First-principles data

r²SCAN+rVV10 run on cubic Li₃TaTe₄ (100) [P4̄3m] finished: surface formation energy = 0.27 J/m2
DFT-r2SCAN run on CoRh3 [P63/mmc], (30-31) surface finished: surface formation energy = 2.37 J/m2
DFT-r2SCAN run on tetragonal ordered Mg₀.₂₅Cd₀.₅Zn₀.₂₅Te (103) [I4̄] finished: surface formation energy = 0.44 J/m2
DFT-r2SCAN run on monoclinic NaCdAlP₂ (111̄) [P2/m] finished: surface formation energy = 0.47 J/m2
DFT-r2SCAN run on RbSc(CO3)2 [R-3], (10-14) surface finished: surface formation energy = 0.46 J/m2
DFT-r2SCAN run on orthorhombic Cd₂Nb₂O₇ (100) [Ima2] finished: surface formation energy = 1.22 J/m2
r²SCAN+rVV10 run on orthorhombic ordered In₀.₅Ga₀.₅N (320) [Pna2₁] finished: surface formation energy = 1.90 J/m2
DFT-r2SCAN run on CsK3 [P63/mmc], (11-20) surface finished: surface formation energy = 0.09 J/m2
DFT-r2SCAN run on Rb2CdSnS4 [C2/c], (111) surface finished: surface formation energy = 0.24 J/m2
DFT-r2SCAN run on 211 MAX phase Ti₂AlC (0001) finished: surface formation energy = 2.16 J/m2
DFT-r2SCAN run on monoclinic Mg₅InRhSn₁₁O₃₀ (130) [Cm] finished: surface formation energy = 0.91 J/m2
r²SCAN+U run on trigonal CaMnTeO₆ (101̄2) [P312] (remark: may be polar) finished: surface formation energy = 1.17 J/m2
DFT-r2SCAN run on cubic NaAg₃HfTe₄ (110) [P4̄3m] finished: surface formation energy = 0.36 J/m2
r²SCAN+rVV10 run on tetragonal Ce₂BiO₆ (102) [I4/mmm] finished: surface formation energy = 1.03 J/m2
DFT-r2SCAN run on cubic Ta₃Co₄Be₇B (111) [Fm3̄m], spin polarization neglected finished: surface formation energy = 3.07 J/m2
DFT-r2SCAN run on rhombohedral Pd₄Sb (0001) [R3̄m] finished: surface formation energy = 1.03 J/m2